Simulation summary

HfZrN<sub>2</sub> [P-6m2], Vac<sub>Hf</sub><sup>0</sup> center, simulation box of 36 atoms
functional: GGA-PBEsol
avg. 1NN radial relaxation around the defect (+ outward, − inward): 0.109 Å
maximum host-atom displacement: 0.113 Å

W<sub>2</sub>S<sub>3</sub>Se [P3m1], Se<sub>W</sub><sup>0</sup> center (next to 6 S), simulation box of 24 atoms
functional: PBE+D3(BJ)
avg. 1NN radial relaxation around the defect (+ outward, − inward): 0.072 Å
maximum host-atom displacement: 0.123 Å

Cu<sub>2</sub>GaScO<sub>4</sub> [P-3m1], Cu<sub>Sc</sub><sup>0</sup> center, simulation box of 32 atoms
functional: GGA-PBEsol
avg. 1NN radial relaxation around the defect (+ outward, − inward): -0.020 Å
maximum host-atom displacement: 0.049 Å

MgB<sub>2</sub>TiO<sub>6</sub> [R-3], Vac<sub>B</sub><sup>0</sup> center, simulation box of 40 atoms
functional: GGA-PBEsol
avg. 1NN radial relaxation around the defect (+ outward, − inward): 0.280 Å
maximum host-atom displacement: 0.281 Å

barium iron niobate (Ba<sub>2</sub>FeNbO<sub>6</sub>) [P4/mmm], Vac<sub>O</sub><sup>0</sup> center (next to 2 Nb), simulation box of 30 atoms
functional: GGA-PBEsol
remark: not the ground state
avg. 1NN radial relaxation around the defect (+ outward, − inward): 0.144 Å
maximum host-atom displacement: 0.279 Å

β-ruthenium tetraphosphide [P-1], Vac<sub>P</sub><sup>0</sup> center (site 4 of 6), simulation box of 30 atoms
functional: GGA-PBE
avg. 1NN radial relaxation around the defect (+ outward, − inward): 0.000 Å
maximum host-atom displacement: 0.299 Å

δ-TiH2 [Fm-3m], neutral H vacancy, 48-atom cell
functional: r2SCAN meta-GGA
avg. 1NN radial relaxation around the defect (+ outward, − inward): -0.034 Å
maximum host-atom displacement: 0.034 Å

ZrTi<sub>2</sub>N<sub>3</sub> [P-3m1], Vac<sub>N</sub><sup>0</sup> center (next to 3 Ti and 3 Zr), simulation box of 24 atoms
functional: r2SCAN meta-GGA
avg. 1NN radial relaxation around the defect (+ outward, − inward): 0.042 Å
maximum host-atom displacement: 0.072 Å

Cr<sub>2</sub>Tl [I4/mmm], Vac<sub>Tl</sub><sup>0</sup> center, simulation box of 27 atoms
functional: GGA-PBEsol
avg. 1NN radial relaxation around the defect (+ outward, − inward): -0.039 Å
maximum host-atom displacement: 0.193 Å

GeSi<sub>5</sub> [P3m1], Vac<sub>Si</sub><sup>0</sup> center (site 3 of 10), simulation box of 48 atoms
functional: GGA-PBE
avg. 1NN radial relaxation around the defect (+ outward, − inward): 0.413 Å
maximum host-atom displacement: 0.674 Å

TiNb<sub>2</sub>TaSi<sub>4</sub> [Pmm2], Si<sub>Ti</sub><sup>0</sup> center, simulation box of 32 atoms
functional: GGA-PBEsol
avg. 1NN radial relaxation around the defect (+ outward, − inward): -0.006 Å
maximum host-atom displacement: 0.208 Å

GaAl3As4 [Amm2], neutral Al-on-Ga antisite, 64-atom cell
functional: r2SCAN meta-GGA
avg. 1NN radial relaxation around the defect (+ outward, − inward): -0.002 Å
maximum host-atom displacement: 0.003 Å

PdAu [R-3m], neutral Pd-on-Au antisite, under -0.5% of biaxial strain in the (0001) plane ({111} on the underlying cubic axes), 32-atom cell
functional: GGA-PBEsol
avg. 1NN radial relaxation around the defect (+ outward, − inward): -0.016 Å
maximum host-atom displacement: 0.020 Å

Sn<sub>2</sub>Ge<sub>7</sub>Si<sub>7</sub> [C2], Sn<sub>Si</sub><sup>0</sup> center (next to 1 Ge and 3 Si), simulation box of 32 atoms
functional: GGA-PBEsol
avg. 1NN radial relaxation around the defect (+ outward, − inward): 0.170 Å
maximum host-atom displacement: 0.189 Å

tungsten diarsenide (WAs<sub>2</sub>) [C2/m], Vac<sub>As</sub><sup>0</sup> center (8-fold site), simulation box of 36 atoms
functional: GGA-PBE
avg. 1NN radial relaxation around the defect (+ outward, − inward): 0.001 Å
maximum host-atom displacement: 0.175 Å

emplectite (CuBiS<sub>2</sub>), Vac<sub>Bi</sub><sup>0</sup> center, simulation box of 32 atoms
functional: GGA-PBEsol
avg. 1NN radial relaxation around the defect (+ outward, − inward): -0.063 Å
maximum host-atom displacement: 0.223 Å

K<sub>3</sub>BaSe<sub>2</sub>Cl [P4/mmm], Se<sub>Cl</sub><sup>0</sup> center, simulation box of 28 atoms
functional: GGA-PBEsol
avg. 1NN radial relaxation around the defect (+ outward, − inward): -0.054 Å
maximum host-atom displacement: 0.061 Å

tetragonal diplatinum silicide, Pt<sub>Si</sub><sup>0</sup> center, simulation box of 24 atoms
functional: GGA-PBE
avg. 1NN radial relaxation around the defect (+ outward, − inward): 0.122 Å
maximum host-atom displacement: 0.143 Å

MgCdS<sub>2</sub> [R-3m], Mg<sub>Cd</sub><sup>0</sup> center, simulation box of 28 atoms
functional: r2SCAN meta-GGA
avg. 1NN radial relaxation around the defect (+ outward, − inward): -0.062 Å
maximum host-atom displacement: 0.062 Å

Zr<sub>2</sub>Ta<sub>5</sub>C<sub>7</sub> [P-1], Vac<sub>C</sub><sup>0</sup> center (site 1 of 4), simulation box of 28 atoms
functional: GGA-PBEsol
avg. 1NN radial relaxation around the defect (+ outward, − inward): 0.081 Å
maximum host-atom displacement: 0.115 Å

sillimanite (Al2SiO5) [Pnma], neutral Si vacancy, 32-atom cell
functional: r2SCAN meta-GGA
avg. 1NN radial relaxation around the defect (+ outward, − inward): 0.137 Å
maximum host-atom displacement: 0.333 Å

KCoMnAs<sub>2</sub> [I-4m2], Vac<sub>Co</sub><sup>0</sup> center, simulation box of 25 atoms
functional: GGA-PBEsol
remark: doubtful
avg. 1NN radial relaxation around the defect (+ outward, − inward): -0.058 Å
maximum host-atom displacement: 0.082 Å

theta-TaN [P-6m2], neutral N vacancy, 36-atom cell
functional: GGA-PBE
avg. 1NN radial relaxation around the defect (+ outward, − inward): 0.008 Å
maximum host-atom displacement: 0.010 Å

TiSiC<sub>2</sub> [P3m1], Vac<sub>C</sub><sup>0</sup> center (next to 3 Si and 1 Ti), biaxial ε<sub>∥</sub> = -1.5%, (0001) plane in the ordered lattice's basis, cell size 32 atoms
functional: GGA-PBEsol
avg. 1NN radial relaxation around the defect (+ outward, − inward): -0.013 Å
maximum host-atom displacement: 0.200 Å

beta-silicon nitride, Vac<sub>Si</sub><sup>0</sup> center, simulation box of 28 atoms
functional: GGA-PBEsol
avg. 1NN radial relaxation around the defect (+ outward, − inward): 0.106 Å
maximum host-atom displacement: 0.156 Å

Ga5AlP3As3 [Pm], neutral P vacancy (site 1 of 3), 24-atom cell
functional: r2SCAN meta-GGA
avg. 1NN radial relaxation around the defect (+ outward, − inward): -0.108 Å
maximum host-atom displacement: 0.511 Å

CuAu-type InGaAs<sub>2</sub>, Vac<sub>In</sub><sup>0</sup> center, simulation box of 32 atoms
functional: GGA-PBEsol
avg. 1NN radial relaxation around the defect (+ outward, − inward): -0.368 Å
maximum host-atom displacement: 0.408 Å

In<sub>2</sub>GaAlP<sub>4</sub> [R3m], Ga<sub>Al</sub><sup>0</sup> center, simulation box of 32 atoms
functional: r2SCAN meta-GGA
avg. 1NN radial relaxation around the defect (+ outward, − inward): 0.005 Å
maximum host-atom displacement: 0.006 Å

Sb<sub>4</sub>Se<sub>3</sub>Te<sub>3</sub> [P-1], Vac<sub>Te</sub><sup>0</sup> center (6-fold site), simulation box of 30 atoms
functional: PBE+D3(BJ)
avg. 1NN radial relaxation around the defect (+ outward, − inward): -0.199 Å
maximum host-atom displacement: 0.291 Å

GaAl<sub>2</sub>BN<sub>4</sub> [Fmm2], B<sub>Ga</sub><sup>0</sup> center, simulation box of 32 atoms
functional: GGA-PBE
avg. 1NN radial relaxation around the defect (+ outward, − inward): -0.278 Å
maximum host-atom displacement: 0.455 Å

Pb6SSe3Te2 [Pm], neutral S-on-Pb antisite (site 2 of 6), 24-atom cell
functional: GGA-PBEsol
avg. 1NN radial relaxation around the defect (+ outward, − inward): 0.080 Å
maximum host-atom displacement: 0.246 Å

Mo<sub>2</sub>SSe<sub>3</sub> [P-6m2], Vac<sub>Se</sub><sup>0</sup> center (site 1 of 3), simulation box of 36 atoms
functional: r²SCAN+D3(BJ)
avg. 1NN radial relaxation around the defect (+ outward, − inward): -0.029 Å
maximum host-atom displacement: 0.047 Å